An O atom (neighbours In at 2.09 Å (which has 5 O), In at 2.16 Å (6 O), In at 2.19 Å (6 O); 3.59 Å from the defect) at an O vacancy (charge +2; the missing O was bonded to 2 In and 1 Ga; nearest metals Ga at 2.4 Å, In at 2.6 Å, Ga at 3.2 Å, In at 3.3 Å and Zn at 3.4 Å) in amorphous 3:1:2 indium-gallium-zinc oxide (broadening width 1 eV, energies corrected to reproduce the experimental peak in ZnO) was studied in r2SCAN with a full core hole (remark: such values missed their lab check; a learned potential made the glass), where its onset of the O K-edge absorption (where the cross-section reaches 0.25 Mb) equals 531.04 eV, its centroid of the O K-edge absorption (over 528 to 548 eV) equals 537.82 eV, its peak energy of the O K-edge absorption (1st of 2 peaks) equals 533.3 eV and its peak energy of the O K-edge absorption (2nd of 2 peaks) equals 538.5 eV.
Within r2SCAN with half a core hole, an O atom (of a hydroxyl; neighbours Zn at 2.05 Å (which has 4 O), Zn at 2.06 Å (4 O), Zn at 2.08 Å (5 O); H at 0.985 Å; 0.98 Å from the defect) at interstitial H (charge +1; as a hydroxyl; nearest metals Zn at 2.5 Å, Zn at 2.5 Å, Zn at 2.6 Å, Zn at 2.6 Å and Zn at 2.6 Å) in amorphous In-Zn oxide (In:Zn = 1:3) (1 eV broadening, energy scale calibrated to ZnO's measured peak) (remark: such values missed their lab check; a learned potential made the glass; includes a lasting rearrangement of the glass) is found to have an onset of the O K-edge absorption (where the cross-section reaches 0.25 Mb) of 533.83 eV, a centroid of the O K-edge absorption (over 528 to 548 eV) of 540.20 eV, a peak energy of the O K-edge absorption (1st of 3 peaks) of 536.5 eV, a peak energy of the O K-edge absorption (2nd of 3 peaks) of 539.2 eV and a peak energy of the O K-edge absorption (3rd of 3 peaks) of 544.0 eV.
An O atom (neighbours Zn at 1.87 Å (which has 4 O), Zn at 2.00 Å (4 O), In at 2.23 Å (5 O), In at 2.40 Å (6 O)) in a-In-Zn-O (cation ratio In:Zn = 1:1) (quenched structure 1, no defects, broadening of 1 eV, energy axis shifted so the ZnO peak matches experiment) was studied in r2SCAN with a full core hole (remark: such values missed their lab check; a learned potential made the glass), where its onset of the O K-edge absorption (where the cross-section reaches 0.25 Mb) equals 531.79 eV, its centroid of the O K-edge absorption (over 528 to 548 eV) equals 538.52 eV, its peak energy of the O K-edge absorption (1st of 5 peaks) equals 533.2 eV, its peak energy of the O K-edge absorption (2nd of 5 peaks) equals 534.5 eV, its peak energy of the O K-edge absorption (3rd of 5 peaks) equals 536.9 eV and its peak energy of the O K-edge absorption (4th of 5 peaks) equals 541.0 eV.
Within LAK with a full core hole on r2SCAN geometries, an O atom (neighbours Zn at 1.98 Å (which has 4 O), In at 2.12 Å (5 O), In at 2.17 Å (5 O), In at 2.26 Å (6 O)) in amorphous 5:1:3 indium-gallium-zinc oxide (quenched structure 4, no defects, broadening of 1 eV, energy axis shifted so the ZnO peak matches experiment) (remark: such values missed their lab check; a learned potential made the glass) is found to have an onset of the O K-edge absorption (where the cross-section reaches 0.25 Mb) of 531.88 eV, a centroid of the O K-edge absorption (over 528 to 548 eV) of 538.17 eV, a peak energy of the O K-edge absorption (1st of 2 peaks) of 534.1 eV and a peak energy of the O K-edge absorption (2nd of 2 peaks) of 540.4 eV.
An O atom (neighbours Ga at 1.89 Å (which has 4 O), Ga at 2.08 Å (5 O), Zn at 2.09 Å (4 O), Zn at 2.12 Å (5 O)) in amorphous 1:3:2 indium-gallium-zinc oxide (quenched structure 3, no defects, broadening of 1 eV, energy axis shifted so the ZnO peak matches experiment) was studied in r2SCAN with half a core hole (remark: such values missed their lab check; a learned potential made the glass), where its onset of the O K-edge absorption (where the cross-section reaches 0.25 Mb) equals 532.36 eV, its centroid of the O K-edge absorption (over 528 to 548 eV) equals 538.81 eV, its peak energy of the O K-edge absorption (1st of 2 peaks) equals 536.6 eV and its peak energy of the O K-edge absorption (2nd of 2 peaks) equals 541.7 eV.
Within r2SCAN with half a core hole, an O atom (of a hydroxyl; neighbours Zn at 1.97 Å (which has 5 O), In at 2.13 Å (6 O); H at 0.984 Å; 0.98 Å from the defect) at interstitial H (charge +1; as a hydroxyl; nearest metals Zn at 2.3 Å, In at 2.6 Å, Ga at 2.6 Å, Zn at 2.7 Å and In at 3.0 Å) in amorphous InGaZnO4 (cooled at 270 K/ps) (1 eV broadening, energy scale calibrated to ZnO's measured peak) (remark: such values missed their lab check; a learned potential made the glass) is found to have an onset of the O K-edge absorption (where the cross-section reaches 0.25 Mb) of 532.63 eV, a centroid of the O K-edge absorption (over 528 to 548 eV) of 540.10 eV, a peak energy of the O K-edge absorption (1st of 4 peaks) of 535.3 eV, a peak energy of the O K-edge absorption (2nd of 4 peaks) of 539.2 eV, a peak energy of the O K-edge absorption (3rd of 4 peaks) of 541.7 eV and a peak energy of the O K-edge absorption (4th of 4 peaks) of 545.3 eV.
An O atom (neighbours Ga at 1.80 Å (which has 4 O), Ga at 1.96 Å (5 O), In at 2.05 Å (7 O)) in a-In-Ga-O (cation ratio In:Ga = 1:1) (quenched structure 1, no defects, broadening of 1 eV, energy axis shifted so the ZnO peak matches experiment) was studied in r2SCAN with half a core hole (remark: such values missed their lab check; a learned potential made the glass), where its onset of the O K-edge absorption (where the cross-section reaches 0.25 Mb) equals 532.45 eV, its centroid of the O K-edge absorption (over 528 to 548 eV) equals 539.47 eV, its peak energy of the O K-edge absorption (1st of 4 peaks) equals 534.7 eV, its peak energy of the O K-edge absorption (2nd of 4 peaks) equals 537.0 eV, its peak energy of the O K-edge absorption (3rd of 4 peaks) equals 541.2 eV and its peak energy of the O K-edge absorption (4th of 4 peaks) equals 544.1 eV.
Within LAK with a full core hole on r2SCAN geometries, an O atom (neighbours Ga at 1.88 Å (which has 4 O), Zn at 2.01 Å (4 O), Zn at 2.02 Å (4 O), Ga at 2.10 Å (5 O)) in amorphous 1:3:6 indium-gallium-zinc oxide (quenched structure 2, no defects, broadening of 1 eV, energy axis shifted so the ZnO peak matches experiment) (remark: such values missed their lab check; a learned potential made the glass) is found to have an onset of the O K-edge absorption (where the cross-section reaches 0.25 Mb) of 532.31 eV, a centroid of the O K-edge absorption (over 528 to 548 eV) of 538.58 eV, a peak energy of the O K-edge absorption (1st of 3 peaks) of 533.6 eV, a peak energy of the O K-edge absorption (2nd of 3 peaks) of 536.6 eV and a peak energy of the O K-edge absorption (3rd of 3 peaks) of 538.8 eV.
Within r2SCAN with a full core hole, an O atom (neighbours Ga at 1.85 Å (which has 4 O), Zn at 2.01 Å (4 O), Zn at 2.01 Å (5 O), Zn at 2.03 Å (4 O)) in amorphous 1:1:4 indium-gallium-zinc oxide (quenched structure 4, no defects, broadening of 1 eV, energy axis shifted so the ZnO peak matches experiment) (remark: such values missed their lab check; a learned potential made the glass) is found to have an onset of the O K-edge absorption (where the cross-section reaches 0.25 Mb) of 532.52 eV, a centroid of the O K-edge absorption (over 528 to 548 eV) of 538.64 eV, a peak energy of the O K-edge absorption (1st of 2 peaks) of 534.8 eV and a peak energy of the O K-edge absorption (2nd of 2 peaks) of 536.9 eV.
Within r2SCAN with a full core hole, an O atom (neighbours Ga at 1.86 Å (which has 4 O), Zn at 1.99 Å (4 O), Zn at 2.05 Å (4 O), Zn at 2.14 Å (4 O)) in amorphous 5:1:6 indium-gallium-zinc oxide (quenched structure 3, no defects, broadening of 1 eV, energy axis shifted so the ZnO peak matches experiment) (remark: such values missed their lab check; a learned potential made the glass) is found to have an onset of the O K-edge absorption (where the cross-section reaches 0.25 Mb) of 532.59 eV, a centroid of the O K-edge absorption (over 528 to 548 eV) of 538.37 eV and a peak energy of the O K-edge absorption (the only peak) of 535.2 eV.
Within r2SCAN with half a core hole, an O atom (of a hydroxyl; neighbours Ga at 1.89 Å (which has 4 O), Ga at 1.99 Å (5 O); H at 0.985 Å; 0.98 Å from the defect) at interstitial H (charge +1; as a hydroxyl; nearest metals Ga at 2.4 Å, Ga at 2.5 Å, Ga at 2.8 Å, Ga at 3.3 Å and Ga at 3.3 Å) in glassy Ga2O3 (broadening width 1 eV, energies corrected to reproduce the experimental peak in ZnO) (remark: such values missed their lab check; a learned potential made the glass; includes a lasting rearrangement of the glass) is found to have an onset of the O K-edge absorption (where the cross-section reaches 0.25 Mb) of 534.74 eV, a centroid of the O K-edge absorption (over 528 to 548 eV) of 540.67 eV and a peak energy of the O K-edge absorption (the only peak) of 540.1 eV.
An O atom (neighbours Zn at 1.95 Å (which has 4 O), Zn at 1.97 Å (5 O), In at 2.29 Å (6 O), In at 2.52 Å (5 O)) in amorphous In-Ga-Zn oxide (In:Ga:Zn = 4:2:3) (defect-free, quenched sample 4, 1 eV broadening, energy scale calibrated to ZnO's measured peak) was studied in LAK with a full core hole on r2SCAN geometries (remark: such values missed their lab check; a learned potential made the glass), where its onset of the O K-edge absorption (where the cross-section reaches 0.25 Mb) equals 531.32 eV, its centroid of the O K-edge absorption (over 528 to 548 eV) equals 538.05 eV, its peak energy of the O K-edge absorption (1st of 2 peaks) equals 533.7 eV and its peak energy of the O K-edge absorption (2nd of 2 peaks) equals 535.8 eV.
An O atom (neighbours Ga at 1.82 Å (which has 4 O), Ga at 1.84 Å (5 O), Zn at 2.05 Å (5 O)) in amorphous 1:2:1 indium-gallium-zinc oxide (quenched structure 3, no defects, broadening of 1 eV, energy axis shifted so the ZnO peak matches experiment) was studied in LAK with a full core hole on r2SCAN geometries (remark: such values missed their lab check; a learned potential made the glass), where its onset of the O K-edge absorption (where the cross-section reaches 0.25 Mb) equals 532.36 eV, its centroid of the O K-edge absorption (over 528 to 548 eV) equals 539.02 eV, its peak energy of the O K-edge absorption (1st of 3 peaks) equals 534.6 eV, its peak energy of the O K-edge absorption (2nd of 3 peaks) equals 538.7 eV and its peak energy of the O K-edge absorption (3rd of 3 peaks) equals 543.5 eV.
Within r2SCAN with a full core hole, an O atom (neighbours Zn at 2.03 Å (which has 4 O), Zn at 2.03 Å (4 O), In at 2.13 Å (6 O), In at 2.25 Å (6 O)) in amorphous 2:1:1 indium-gallium-zinc oxide (quenched structure 4, no defects, broadening of 1 eV, energy axis shifted so the ZnO peak matches experiment) (remark: such values missed their lab check; a learned potential made the glass) is found to have an onset of the O K-edge absorption (where the cross-section reaches 0.25 Mb) of 531.84 eV, a centroid of the O K-edge absorption (over 528 to 548 eV) of 538.17 eV, a peak energy of the O K-edge absorption (1st of 4 peaks) of 533.4 eV, a peak energy of the O K-edge absorption (2nd of 4 peaks) of 535.5 eV, a peak energy of the O K-edge absorption (3rd of 4 peaks) of 537.4 eV and a peak energy of the O K-edge absorption (4th of 4 peaks) of 547.1 eV.
An O atom (neighbours Ga at 1.89 Å (which has 5 O), Zn at 1.97 Å (4 O), Zn at 2.08 Å (5 O), In at 2.18 Å (5 O)) in amorphous 1:1:2 indium-gallium-zinc oxide (quenched structure 4, no defects, broadening of 1 eV, energy axis shifted so the ZnO peak matches experiment) was studied in r2SCAN with half a core hole (remark: such values missed their lab check; a learned potential made the glass), where its onset of the O K-edge absorption (where the cross-section reaches 0.25 Mb) equals 531.85 eV, its centroid of the O K-edge absorption (over 528 to 548 eV) equals 539.15 eV, its peak energy of the O K-edge absorption (1st of 3 peaks) equals 535.5 eV, its peak energy of the O K-edge absorption (2nd of 3 peaks) equals 539.2 eV and its peak energy of the O K-edge absorption (3rd of 3 peaks) equals 541.6 eV.
Within r2SCAN with a full core hole, an O atom (neighbours Ga at 1.82 Å (which has 5 O), In at 2.06 Å (7 O), In at 2.10 Å (6 O)) in a-In-Ga-O (cation ratio In:Ga = 3:1) (quenched structure 2, no defects, broadening of 1 eV, energy axis shifted so the ZnO peak matches experiment) (remark: such values missed their lab check; a learned potential made the glass) is found to have an onset of the O K-edge absorption (where the cross-section reaches 0.25 Mb) of 531.58 eV, a centroid of the O K-edge absorption (over 528 to 548 eV) of 539.28 eV, a peak energy of the O K-edge absorption (1st of 3 peaks) of 532.8 eV, a peak energy of the O K-edge absorption (2nd of 3 peaks) of 539.0 eV and a peak energy of the O K-edge absorption (3rd of 3 peaks) of 543.0 eV.